First-principles data

According to ωB97X-D3(BJ), the transition state of the gas-phase reaction Zr(N(CH3)2)4 + SiH3NHSiH3 → Zr(N(SiH3)2)(N(CH3)2)3 + HN(CH3)2 (singlet path; second reactant: a molecular model of an imide bridge; surface modeled: silicon nitride) has a magnitude of the imaginary wavenumber of 1008 cm⁻¹ and a Hirshfeld charge of the first reactant fragment of 0.11 e.

According to transition-state theory on r²SCAN+rVV10, the reaction PH3(g) → PH2* + H* (dissociative adsorption; PH2 goes to the Si atom and H to the Sb atom) at the two atoms of one dimer (bare Si and bare Sb) on 2×1 reconstruction of the clean Si(001) surface (cell cross-section 2.36 nm² parallel to the surface) (remark: this method missed its lab check on barriers) has a log10 of the reaction rate per free site in s⁻¹ from the gas at 1 Torr and 400 °C of 0.6, a log10 of the reaction rate per free site in s⁻¹ from the gas at 1 Torr and 600 °C of 1.1, a log10 of the reaction rate per free site in s⁻¹ from the gas at 1 Torr and 800 °C of 1.4 and a log10 of the reaction rate per free site in s⁻¹ from the gas at 1 Torr and 1000 °C of 1.7.

Measurements on GaN (P63mc) find a defect level above the valence band of 169 meV (for Ca, acceptor, ion-implanted, approximate) and a defect level above the valence band of 169 meV (for Ca, acceptor). At the r2SCAN level, Ca on Ga's site in wurtzite GaN (space group P63mc) (net spin 1 μB at charge 0 and 0 μB at charge -1) (remark: this method missed its lab check) shows a (0/-) thermodynamic transition level above the valence band edge of 0.16 eV and a (0/-) thermodynamic transition level below the conduction band edge of 2.21 eV.

According to r²SCAN+rVV10, NaCl-type AlN with Er substituting 33.3% of the cations (stress-free, Al32Er16N48 SQS supercell, one configuration) has a volume per cation of 21.60 Å^3.

At the LDA level, monoclinic (P21/c) ZrO2 with S on 3.12% of the anion sites (no applied stress or strain, modeled with a Zr32O62S2 cell) (remark: not checked against measurements) shows a direction-averaged optical permittivity of 5.61.

At the scalar-relativistic ωB97M-V level, the isolated neutral Tc–Pb diatomic system (lowest-energy electronic solution found, classical scattering integral over the repulsive part of the pair potential, energy as E_CM) (remark: not checked against measurements) shows a momentum transfer cross-section σ_mt at a collision energy of 100 eV of 5.72 Å², a momentum transfer cross-section σ_mt at a collision energy of 300 eV of 3.67 Å², a momentum transfer cross-section σ_mt at a collision energy of 1000 eV of 2.11 Å² and a momentum transfer cross-section σ_mt at a collision energy of 3000 eV of 1.18 Å².

According to harmonic transition-state theory on RPBE//rev-vdW-DF2, the splitting of adsorbed O2 into 2 adsorbed oxygen atoms on the rhodium (111) surface carrying 1.9 cyclopentadienyl groups per square nanometer (1.57 nm² of surface per periodic cell) has a log10 of the forward rate constant in s⁻¹ at 200 °C of 12.1, a log10 of the forward rate constant in s⁻¹ at 300 °C of 12.3, a log10 of the forward rate constant in s⁻¹ at 400 °C of 12.4 and a log10 of the reverse rate constant in s⁻¹ at 300 °C, per site at unit coverages of -8.1.

At the transition-state theory on HSE06-D3(BJ)//r²SCAN+rVV10 level, bis(2,4-dimethylpentadienyl)ruthenium adsorbed on amorphous HfO2 with 6.7 OH per nm² (1.19 nm² cell, gas at 10 Pa) (remark: not checked against measurements; one patch of a glass that a learned potential made) shows a log10 θ_eq of the intact molecule at 250 °C, neglecting reactions of 0.0.

According to LAK on r²SCAN geometries, a Ga atom (bonded to 5 O; 3.54 Å from the defect) at interstitial H (charge -1; as H on metal; nearest metals In at 2.0 Å, Ga at 2.1 Å, In at 2.2 Å, Ga at 2.6 Å and Ga at 3.0 Å) in amorphous mixed oxide of indium, gallium and zinc in the atomic proportions 2:2:1 (remark: such values missed their lab check; a learned potential made the glass; usually not the lowest form at this charge) has a nuclear quadrupole coupling constant C_Q of ⁷¹Ga of -10.7 MHz.

At the ωB97M-V/SMD//B3LYP-D4 level, the rupture of the Hf–N linkage of Hf(OH)3-NHHf(OH)3, a molecular model of the oxidised hafnium nitride surface, by the F⁻ anion in aqueous medium (3 extra explicit H2O, [etchant] = 1 M, incoming ligand coordinates to the metal first) (remark: this method missed its lab check; includes the metal's uptake of water; the metal may hold too few waters; forms with a further bridge, which can be much lower, were left out) shows an electronic energy of the entrance-channel complex relative to the separated-reactant asymptote of -238.6 kJ/mol, a TS1 electronic energy relative to infinitely separated reactants (Hf-F bond forming, H transferring) of -205.6 kJ/mol, an E_el(intermediate) − E_el(separated reactants) with the bond intact and a new non-H2O ligand on the metal of -285.5 kJ/mol, an electronic energy of the second transition state (Hf–N bond breaking) with respect to the isolated reactants of -204.8 kJ/mol and a product complex (PC) electronic energy relative to infinitely separated reactants of -312.7 kJ/mol.

At the HSE06-D3(BJ)//r²SCAN+rVV10 level, the reaction La* + 3 F* + 3 CH4(g) → La vacancy + La(CH3)3(g) + 3 HF(g) at a top La atom (originally bonded to 9 F) on (0001)-oriented LaF3 surface (simulation cell with a 1.33 nm² cross-section parallel to the surface) (remark: r2SCAN+rVV10 missed its lab check on which materials etch) shows an energy of the overall reaction per atom removed of 14.07 eV.

According to r2SCAN, TiN (space group Fm-3m) (in tension along [111], other stresses relaxed) (remark: past the first instability in r2SCAN) has a volume change at 17.5% tensile strain of 10.7 %, a volume change at 20% tensile strain of 12.5 %, a volume change at 22.5% tensile strain of 14.5 %, a volume change at 25% tensile strain of 16.4 %, a volume change at 27.5% tensile strain of 18.5 % and a volume change at 30% tensile strain of 20.6 %.

According to r2SCAN, an O atom (bonded to 2 In and 2 Zn; 3.08 Å from the defect) at interstitial H (charge -1; as a hydroxyl; nearest metals Ga at 2.2 Å, Zn at 2.3 Å, Ga at 2.7 Å, Ga at 2.7 Å and In at 3.0 Å) in amorphous-phase InGaZnO4 (remark: not checked against measurements; a learned potential made the glass; metals trap two of the electrons, and in HSE06 such forms are almost never as stable as charge +1; without the cell's charged background, about 0.2 eV higher per unit of positive charge; with the core hole its sign may differ) has an initial-state O 1s core-level shift (CLS) from the mean O binding energy in the defect-free film of 0.50 eV and an initial-state chemical shift of the O 1s XPS binding energy from the same atom's defect-free value of 0.05 eV.

At the r²SCAN+rVV10 level, the reaction MoOF4 → MoOF3* + F* at a full inhibitor layer of acetic acid (bound by AcOH + OH* → C2H3O2* + H2O; 5.4 per nm²) on a-Al2O3 with a surface OH coverage of 7.2 per nm² (cell footprint 1.11 nm²) (remark: an unconfirmed saddle; one patch of a glass that a learned potential made; the reference layer relaxed to a lower form; the slab has a lower form) shows a net Bader charge of the reacting Al atom at the TS of 2.59 e, a net Bader charge of the reacting O atom at the TS of -1.45 e and a net Bader charge of the reacting F atom at the TS of -0.91 e.

At the transition-state theory on r²SCAN+rVV10 level, the reaction O-H* + MoCl5 → O-MoCl4* + HCl at a full inhibitor layer of (dimethylamino)trimethylsilane (bound by SiMe3(NMe2) + H* → SiC3H9* + C2H7N; 2.7 per nm²), less one molecule per cell, on a-WO3 surface (4.1 OH nm⁻²) representing the native oxide of tungsten (10 Pa gas pressure, 1.46 nm² cell) (remark: not checked against measurements; from a constrained structure, not a true saddle; may be too low, as electrons probably enter the slab's coarsely sampled conduction band; one patch of a glass that a learned potential made; with estimated vibrations) shows an Arrhenius activation energy E_a with the adsorbed state as initial state, T = 400 °C of 1.49 eV, a log₁₀ of the Arrhenius prefactor for the surface reaction starting from the adsorbed state, in s⁻¹, at 400 °C of 13.2, a log k (base 10, k in s⁻¹) for the surface reaction from the adsorbed state at 400 °C of 2.0 and a log10 of the probability of reaction per gas-surface collision at 400 °C of -9.4.

At the r2SCAN level, vacancy-assisted diffusion of substitutional In on Ti sites in C54 TiSi2 (space group Fddd, #70) (path: the lowest for long-range travel along one line) (remark: a rival form or path lies close; not checked against measurements) shows a lowest principal component of the activation elastic dipole tensor, transition state minus the orientation average of the ground state (positive if the crystal expands) of 0.4 eV, a second-largest eigenvalue of the migration dipole tensor P_sad − ⟨P_gs⟩, ground state averaged over its orientations, positive sign for dilation of 9.3 eV and a largest eigenvalue of ΔP_ij = P_ij(saddle) − ⟨P_ij(ground state)⟩ averaged over orientations (positive for lattice expansion) of 16.4 eV.